Calculations on Y3RuAg2 in P4/mmm with r2SCAN yield an average volume per atom of 22 Å³ per atom.

Calculations on HgScF5 in Immm with r²SCAN+rVV10 yield a m*_h,∥c of 0.79 mₑ and an a-axis hole mass m_h,a of 2.3 mₑ.

Calculations on Rb2K3InPb8 in R-3m with r2SCAN yield an occupation n_5p per In atom of 2.0, an indium 5p band centre (filled states only, valence band top at zero) of -3.38 eV, an occupation n_6s per Pb atom of 1.7, a lead 6s band centre (filled states only, valence band top at zero) of -8.34 eV, an occupation n_6p per Pb atom of 2.6 and a lead 6p band centre (filled states only, valence band top at zero) of -2.00 eV.

Calculations on KPbPu2Cl8 in Pmmm with r²SCAN+rVV10 yield a magnetization of 0.39 T and a spin polarization at E_F of 100 %.

With r2SCAN, we obtain for SrCeMoN4 in P2_1/m a ΔE(VB1–VB2) of 0.30 eV.

Calculations on Sc2Zn3Ga2 in C2/m with r2SCAN yield a mean imaginary part of the interband dielectric function from 800 to 2500 nm of 29.

With r2SCAN, we obtain for TmZnGa in P6_3/mmc a real relative permittivity (n² − k²) at 633 nm of -6.8 and an imaginary relative permittivity (2nk) at 633 nm of 14.

With r²SCAN+rVV10, we obtain for C4H6DyFO6 in C2/m an EFG tensor eigenvalue V_zz for F of 2.53 ×10²¹ V/m² and an asymmetry parameter η of the F EFG tensor of 0.22.

Calculations on Er2CuGe4O12 in P-1 with r2SCAN yield a hole effective mass at 25° from [1−11] of 2.3 mₑ, a hole effective mass at 10° from [10−1] of 2.8 mₑ and a m_h* (15° from b) of 25 mₑ.

Calculations on Ca2MgAgN in P4/mmm with r2SCAN yield an Im ε_inter at ħω = 3 eV of 8.1 and an Im ε_inter at ħω = 5 eV of 3.2.

With r2SCAN, we obtain for La3Pt5Al6 in Pmmn an average Bader volume per La atom of 20.5 Å3, an average Bader volume per Pt atom of 31.3 Å3 and an average Bader volume per Al atom of 8.8 Å3.

Calculations on Sr2Au4In2Ga in I4/mmm with r2SCAN yield an occupation n_5d per Au atom of 9.7, a centroid of the occupied Au 5d PDOS (E_F = 0) of -4.72 eV, an occupation n_5s per In atom of 1.4, a centroid of the occupied In 5s PDOS (E_F = 0) of -5.36 eV, an occupation n_5p per In atom of 2.4 and a centroid of the occupied In 5p PDOS (E_F = 0) of -3.01 eV.

With r²SCAN+rVV10, we obtain for C8H9NS in P2_1/c an elastic constant C44 of 7.4 GPa, an elastic constant C55 of 8.6 GPa, an elastic constant C66 of 5.2 GPa, an elastic constant C15 of 3.4 GPa, an elastic constant C25 of -1.7 GPa and an elastic constant C35 of 1.8 GPa.

With r2SCAN, we obtain for NaPd3H2 in Cmmm a bulk modulus B of 113 GPa.

With HSE06, we obtain for C22H32N6O6 in P-1 a computed direct band gap of 4.24 eV and a computed E_g (with SOC) of 4.24 eV.

With r²SCAN+U, we obtain for monoclinic ilvaite CaFe3Si2O8(OH) an EFG tensor eigenvalue V_zz for Ca of 2.81 ×10²¹ V/m², an asymmetry parameter η of the Ca EFG tensor of 0.89, a magnitude of C_Q(Ca) of 2.78 MHz, a Ca NQR frequency ν_NQR (highest line) of 0.544 MHz, an EFG tensor eigenvalue V_zz for H of 3.14 ×10²¹ V/m² and an asymmetry parameter η of the H EFG tensor of 0.01.

With r2SCAN, we obtain for Ni12As5 in I4/m an occupation n_3d per Ni atom of 8.9, a centroid of the occupied Ni 3d PDOS (E_F = 0) of -2.17 eV, an occupation n_4s per As atom of 1.6, a centroid of the occupied As 4s PDOS (E_F = 0) of -13.00 eV, an occupation n_4p per As atom of 3.8 and a centroid of the occupied As 4p PDOS (E_F = 0) of -5.62 eV.

With r²SCAN shifted to the HSE06 gap, we obtain for CaGe3Se4 in Pm a zero-frequency electronic refractive index of 3.69, a high-frequency dielectric constant ε_∞ of 13.6, a RI at 589 nm of 4.41, a long-wavelength birefringence of 0.498, a birefringence Δn at 589 nm of 0.701 and a direct absorption edge (α = 1 μm⁻¹) of 1.06 eV.

Calculations on CoAs in P6_3/mmc with r2SCAN yield a magnitude of C_Q(As) of 46.9 MHz and an As NQR frequency ν_NQR (highest line) of 23.5 MHz.

Calculations on HgIn2UI6 in P1 with r²SCAN+U yield a total magnetic moment per atom of 0.0 μ_B/atom.

Calculations on TaNb2B4 in Immm with r2SCAN yield an average volume per atom of 10 Å³ per atom.

Calculations on CaHgAl2Br8 in R-3 with r²SCAN+rVV10 yield a computed VBM–CBM gap of 3.4 eV.

With r2SCAN, we obtain for Sr2Rh2Al3 in C2/m an elastic constant C11 of 92.9 GPa, an elastic constant C12 of 40.6 GPa, an elastic constant C13 of 38.1 GPa, an elastic constant C22 of 125 GPa, an elastic constant C23 of 74.7 GPa and an elastic constant C33 of 126 GPa.

With r2SCAN, we obtain for TiRhGe in Ima2 a resistivity–mean free path product along the worst axis of 51.9 ×10⁻¹⁶ Ω m² and a current spin polarization of 17 %.

With r2SCAN, we obtain for Y2InNpO8 in Cmmm an EFG tensor eigenvalue V_zz for Y of -6.50 ×10²¹ V/m², an asymmetry parameter η of the Y EFG tensor of 0.14, an EFG tensor eigenvalue V_zz for In of -28.7 ×10²¹ V/m², an asymmetry parameter η of the In EFG tensor of 0.41, a magnitude of C_Q(In) of 535 MHz and an In NQR frequency ν_NQR (highest line) of 88.0 MHz.

Calculations on Li2SrOsCl8 in P-1 with r²SCAN+rVV10 shifted to the HSE06 gap yield a principal refractive index at 589 nm (axis inclined 3° to c) of 1.89, a refractive index for 589 nm light polarised at an angle of 46° to the b-axis of 1.95 and a refractive index at 589 nm for light polarized at 41° to a of 2.14.

With r²SCAN+rVV10, we obtain for Pb5GeSe6 in C2/m an average Bader charge of Pb of 0.93 e, an average Bader charge of Ge of 0.75 e and an average Bader charge of Se of -0.90 e.

With r2SCAN, we obtain for Mg4NiAu3 in P4/mmm an elastic constant C11 of 113 GPa, an elastic constant C12 of 83.9 GPa, an elastic constant C13 of 82.7 GPa, an elastic constant C33 of 122 GPa, an elastic constant C44 of 60.5 GPa and an elastic constant C66 of 62.7 GPa.

Calculations on KTlIn2Cl4 in P2/m with r²SCAN+rVV10 yield a hole effective mass at 5° from the a axis of 0.41 mₑ, a b-axis hole mass m_h,b of 0.42 mₑ and a hole eff. mass (5° from ab-plane normal) of 0.43 mₑ.

Calculations on RaAg6F12 in R-3m with r2SCAN yield an average Bader volume per Ag atom of 16.4 Å3, an average Bader volume per Ra atom of 24.9 Å3 and an average Bader volume per F atom of 13.2 Å3.

With r²SCAN+U, we obtain for NiV2O6·4H2O in C2/c an EFG tensor eigenvalue V_zz for Ni of -6.00 ×10²¹ V/m², an asymmetry parameter η of the Ni EFG tensor of 0.69, a magnitude of C_Q(Ni) of 23.5 MHz, a Ni NQR frequency ν_NQR (highest line) of 12.7 MHz, an EFG tensor eigenvalue V_zz for V of -4.85 ×10²¹ V/m² and an asymmetry parameter η of the V EFG tensor of 0.23.

Calculations on KMoO(PO4)Cl in P4/nmm with r²SCAN+U shifted to the HSE06 gap yield a direct absorption edge (α = 1 μm⁻¹) of 2.95 eV, a computed absorption onset relative to the band gap of 0.09 eV, a direct absorption edge (α = 10 μm⁻¹) of 4.59 eV, an α at 589 nm (direct transitions only) of 0.00 per μm and a limiting efficiency of a 0.5-micrometre-thick solar cell based on the direct absorption spectrum of 3.0 %.